Calculated properties

At the r2SCAN level, Mg2Pd (P6222, No. 180) shows a formation enthalpy of -0.46 eV/atom.